DFT results

- orthorhombic ordered Ta₀.₇₅Nb₀.₂₅S₂ (space group Imm2): r²SCAN, from the optical spectrum plasma frequency of the conduction electrons 2.82 eV
- rhombohedral BaGeF₆ (space group R3̄m): r²SCAN E_f -3.37 eV atom⁻¹
- rhombohedral Li₇MgCu₄Ge₃Si (022̄1) (space group R3m): r²SCAN+rVV10 surface energy γ 0.92 J m⁻²
- rhombohedral MgHfS₃ (space group R3̄): HSE theoretical band gap 2.70 eV